Simulation summary

When MoCl5 adsorbed on a full inhibitor layer of butanethiol (bound by BuSH + F* → C4H9S* + HF; 4.2 per nm²) on amorphous HfO₂ surface with 6.7 F atoms per nm² (at a gas pressure of 10 Pa, in a 1.19 nm² simulation cell) is calculated with transition-state theory on rev-vdW-DF2//r²SCAN+rVV10 (remark: not checked against measurements; one patch of a glass that a learned potential made; the slab has a lower form; with estimated vibrations), the log10 of the equilibrium fractional coverage by the intact molecule, ignoring reactions (400 °C) is -8.3.
We ran transition-state theory on rev-vdW-DF2//r²SCAN+rVV10 on tricarbonyl(cycloheptatriene)molybdenum adsorbed on a full inhibitor layer of ethanol (bound by EtOH → C2H5O* + ½ H2; 6.7 per nm²), less one molecule per cell, on pristine W(110) (at a gas pressure of 10 Pa, in a 1.48 nm² simulation cell) (remark: not checked against measurements; it binds more strongly between the inhibitors; rates may be too high at low temperature; the reference layer relaxed to a lower form; with estimated vibrations) and found that its log10 of the equilibrium fractional coverage by the intact molecule, ignoring reactions (250 °C) is -11.7.
We ran transition-state theory on r²SCAN+rVV10 on tetrakis(dimethylamido)hafnium adsorbed on a full inhibitor layer of 3-hexyne (bound by hexyne + H* → C6H11*; 3.1 per nm²) on TiN(111) capped by 1 ML O in the next-layer N positions, with one in three O bearing H (at a gas pressure of 10 Pa, in a 1.62 nm² simulation cell) (remark: not checked against measurements; with estimated vibrations) and found that its log10 of the equilibrium fractional coverage by the intact molecule, ignoring reactions (250 °C) is -9.4.
When tricarbonyl(trimethylenemethane)ruthenium adsorbed on a full inhibitor layer of (dimethylamino)dimethyl(octyl)silane (bound by SiMe2(nOct)(NMe2) + H* → SiC10H23* + C2H7N; 2.8 per nm²), less one molecule per cell, on OH-terminated amorphous SiO₂ (4.1 OH nm⁻²) (at a gas pressure of 10 Pa, in a 1.45 nm² simulation cell) is calculated with transition-state theory on optB88-vdW//r²SCAN+rVV10 (remark: not checked against measurements; one patch of a glass that a learned potential made; the reference layer relaxed to a lower form; the slab has a lower form; with estimated vibrations), the log10 of the equilibrium fractional coverage by the intact molecule, ignoring reactions (250 °C) is -5.3.